Calculated properties

According to r2SCAN+rVV10, monoclinic Sr3NdO4 in P2/c has a contrast of the reflectance between polarisations at 633 nm of 36 points, a mean ε2 of the transitions between bands from 800 to 2500 nm of 3.0, a mean absorption of a small sphere in water from 700 to 1350 nm of 47.1 μm² per μm³ and a mean absorption of a small sphere in water from 400 to 700 nm of 7.1 μm² per μm³.